DFT results

cyclo[CH(SiCl)CHCHCHCH] adsorbed on Si-terminated MnP-type RhSi(011) (axes b < a < c) | rev-vdW-DF2 | d_min(Si–Rh), adsorbate Si to surface Rh 2.32 Å | d_min(C–Si), adsorbate C to surface Si 1.93 Å | d_min(C–Rh), adsorbate C to surface Rh 2.50 Å | d(Cl–Si) in the adsorbate 2.16 Å | d(Si–C) in the adsorbate 1.93 Å | maximum C–C bond distance in the adsorbate 1.58 Å
SiF3/Rh(211) adsorption system | rev-vdW-DF2 | d_min(Si–Rh), adsorbate Si to surface Rh 2.29 Å | maximum F-Si bond length within the adsorbate 1.62 Å